Q: What does DFT (r2SCAN) give for trigonal Ti₂Rh₃Sn (P-3m1, trigonal)?
A: The DOS(EF) (with SOC) is 0.73 per eV per atom.

Task: estimate the DFT (r2SCAN) result for Mn3IrGe (P213).
Answer: DOS(EF) (with SOC) 0.45 per eV per atom

Task: estimate the r2SCAN+rVV10 result for tetragonal Cs₂Gd₂Bi₂S (I4/mmm, tetragonal).
Answer: DOS(EF) (with SOC) 0.24 per eV per atom

Task: estimate the DFT (r2SCAN) result for orthorhombic NaCaPt₂P₂ (Pmc2₁, orthorhombic).
Answer: DOS(EF) (with SOC) 0.31 per eV per atom and atomization energy per atom with SOC 4.34 eV per atom

Task: estimate the DFT (r2SCAN) result for CaIn12Sn6 (R-3).
Answer: DOS(EF) (with SOC) 0.46 per eV per atom

Q: What does DFT (r2SCAN) give for hexagonal Ti₄ZnC₂Sb (P-6m2, hexagonal)?
A: The DOS(EF) (with SOC) is 0.47 per eV per atom.

Task: estimate the DFT (r2SCAN) result for Au2Al (Pnnm).
Answer: DOS(EF) (with SOC) 0.25 per eV per atom

Task: estimate the DFT (r2SCAN) result for Sr2Au3Al6 (P-62m).
Answer: DOS(EF) (with SOC) 0.34 per eV per atom

Q: What does DFT (r2SCAN) give for monoclinic ScPt₂ (C2/m, monoclinic)?
A: The DOS(EF) (with SOC) is 0.46 per eV per atom and the atomization energy per atom with SOC is 5.91 eV per atom.

Task: estimate the DFT (r2SCAN) result for SrIrB (Cmce).
Answer: DOS(EF) (with SOC) 0.29 per eV per atom

Q: What does DFT (r2SCAN) give for SrPtSn (Pnma)?
A: The DOS(EF) (with SOC) is 0.41 per eV per atom.

Q: What does DFT (r2SCAN) give for monoclinic NbAuGa (P2₁/m, monoclinic)?
A: The DOS(EF) (with SOC) is 0.34 per eV per atom.

Q: What does DFT (r2SCAN) give for cubic Pd₂AgTe (Fm-3m, cubic)?
A: The DOS(EF) (with SOC) is 0.40 per eV per atom.

Q: What does DFT (r2SCAN) give for orthorhombic Pd₆GeBi₂ (Immm, orthorhombic)?
A: The DOS(EF) (with SOC) is 0.34 per eV per atom.

Task: estimate the DFT (r2SCAN) result for tetragonal HfRhPtAu (I-4m2, tetragonal).
Answer: DOS(EF) (with SOC) 0.37 per eV per atom

Task: estimate the DFT (r2SCAN) result for hexagonal Sc₄C₂BiSb (P-6m2, hexagonal).
Answer: DOS(EF) (with SOC) 0.28 per eV per atom